AlTi (P4/nmm, tetragonal) by vdW-DF-cx -> DOS near E_F (about ±0.2 eV) 0.928 states/eV per atom, ⟨v_F⟩ 2.692 10⁵ m/s
NbTaC2 (P4/mmm, tetragonal), biaxially strained by +1.5% in the (110) plane by PBEsol -> DOS near E_F (about ±0.2 eV) 0.340 states/eV per atom, ⟨v_F⟩ 8.494 10⁵ m/s, elastic strain energy 11.38 meV per atom, average in-plane stress (tensile positive) 11.42 GPa
AlHf3C (Pm-3m, cubic) by rSCAN -> DOS near E_F (about ±0.2 eV) 0.466 states/eV per atom
AlBNP (Pmm2) by PBE+D3(BJ) -> DOS near E_F (about ±0.2 eV) 0.158 states/eV per atom, ⟨v_F⟩ 8.448 10⁵ m/s
ZrNbN2 (P4/mmm) by PBEsol -> DOS near E_F (about ±0.2 eV) 0.434 states/eV per atom, ⟨v_F⟩ 8.547 10⁵ m/s
VTaS2Se2 (P3m1, trigonal), with the lattice vectors of TaReS2Se2 by r²SCAN+rVV10 -> DOS near E_F (about ±0.2 eV) 0.442 states/eV per atom, spin polarization near the Fermi level 13.76 %, maximum atom-resolved spin moment 1.064 μ_B
Pb2Nb3Ta3 (Pmm2, orthorhombic) by TPSS -> DOS near E_F (about ±0.2 eV) 1.169 states/eV per atom
Pb2CdTe3 (C2/m, monoclinic), with the lattice vectors of CdHg2Te3 by PBEsol (remark: doubtful) -> DOS near E_F (about ±0.2 eV) 0.024 states/eV per atom
MoHf3N2 (Amm2, orthorhombic), +2.4% uniaxial strain parallel to [001] by r2SCAN -> DOS near E_F (about ±0.2 eV) 0.490 states/eV per atom
MgCo4Ge (P-6m2, hexagonal) by PBE -> DOS near E_F (about ±0.2 eV) 1.685 states/eV per atom, spin polarization near the Fermi level -59.39 %, maximum atom-resolved spin moment 1.356 μ_B
NaPd3 (I4/mmm) by PBE -> DOS near E_F (about ±0.2 eV) 1.139 states/eV per atom, ⟨v_F⟩ 2.184 10⁵ m/s
PdPt3Si4 (Pm, monoclinic), +1.5% uniaxial strain parallel to [100] by RPBE+SOC -> DOS near E_F (about ±0.2 eV) 0.247 states/eV per atom
CuGaO2 (I4mm), at 12 GPa by r²SCAN+D3(BJ)-ATM (remark: doubtful: the average over energy may be far from the value at the Fermi level itself, and can even change the other way) -> DOS near E_F (about ±0.2 eV) 0.262 states/eV per atom
Fe2CoMn (R3m), -1.5% biaxial strain in the (0001) plane by LAK -> DOS near E_F (about ±0.2 eV) 0.648 states/eV per atom, ⟨v_F⟩ 3.690 10⁵ m/s, spin polarization near the Fermi level -45.21 %, maximum atom-resolved spin moment 2.903 μ_B
ReWS2Se2 (P-6m2, hexagonal) by r2SCAN -> DOS near E_F (about ±0.2 eV) 0.311 states/eV per atom, spin polarization near the Fermi level 64.78 %, maximum atom-resolved spin moment 0.744 μ_B
ScSbGe2Te2 (P4mm, tetragonal), biaxially strained by +1% in the (001) plane by PBEsol (remark: doubtful) -> DOS near E_F (about ±0.2 eV) 0.506 states/eV per atom
Ru2ThGe2 (I4/mmm, tetragonal) by AM05 -> DOS near E_F (about ±0.2 eV) 0.486 states/eV per atom
MoZrN2 (R-3m, rhombohedral) by LDA -> DOS near E_F (about ±0.2 eV) 0.556 states/eV per atom, ⟨v_F⟩ 4.734 10⁵ m/s
Ti2CN (R-3m, rhombohedral) by PBE -> DOS near E_F (about ±0.2 eV) 0.318 states/eV per atom, ⟨v_F⟩ 6.201 10⁵ m/s
PtSe, two-dimensional structure by r2SCAN -> DOS near E_F (about ±0.2 eV) 0.572 states/eV per atom
GeSi4C4Sn (P3m1, trigonal), biaxially strained by -1% in the (10-10) plane by LDA -> DOS near E_F (about ±0.2 eV) 0.091 states/eV per atom
Mo2N (P63/mmc, hexagonal) by PBE -> DOS near E_F (about ±0.2 eV) 0.820 states/eV per atom
Sn2SeTe, two-dimensional structure, with the lattice vectors of Ge2SeTe by MS2 (remark: doubtful: the cells may differ in a second way, such as a distortion that only some of them made, so their differences needn't come from the stated change) -> DOS near E_F (about ±0.2 eV) 0.126 states/eV per atom
PtZrSe4 (P2/m, monoclinic), with the lattice vectors of TiPtSe4 by PBE+D3(BJ) (remark: doubtful) -> DOS near E_F (about ±0.2 eV) 0.149 states/eV per atom
WTaCN (Pmm2, orthorhombic), biaxially strained by +2% in the (001) plane by PBEsol -> DOS near E_F (about ±0.2 eV) 0.070 states/eV per atom, elastic strain energy 21.61 meV per atom, average in-plane stress (tensile positive) 16.18 GPa
TiHfSe2Te2 (P3m1, trigonal), biaxially strained by -1.5% in the (0001) plane by r2SCAN -> DOS near E_F (about ±0.2 eV) 0.252 states/eV per atom
TiPbO2Te (I4mm, tetragonal) by r2SCAN -> DOS near E_F (about ±0.2 eV) 0.283 states/eV per atom
hexagonal HfB2 by r2SCAN -> DOS near E_F (about ±0.2 eV) 0.091 states/eV per atom
Ga2Fe3Mn3 (Amm2, orthorhombic), biaxially strained by +3% in the (010) plane by PBEsol -> DOS near E_F (about ±0.2 eV) 1.056 states/eV per atom, spin polarization near the Fermi level 26.69 %, maximum atom-resolved spin moment 1.918 μ_B, elastic strain energy 21.10 meV per atom, average in-plane stress (tensile positive) 9.705 GPa
orthorhombic WP2, biaxially strained by +2.4% in the (001) plane by PBE -> DOS near E_F (about ±0.2 eV) 0.218 states/eV per atom, elastic strain energy 20.08 meV per atom, average in-plane stress (tensile positive) 8.698 GPa
InAl3 (Pm-3m, cubic), biaxially strained by -0.75% in the (111) plane by PBE -> DOS near E_F (about ±0.2 eV) 0.461 states/eV per atom, ⟨v_F⟩ 12.08 10⁵ m/s, elastic strain energy 0.577 meV per atom, average in-plane stress (tensile positive) -0.632 GPa
simple cubic Bi, at p = 2 GPa by PBE -> DOS near E_F (about ±0.2 eV) 0.555 states/eV per atom, ⟨v_F⟩ 16.91 10⁵ m/s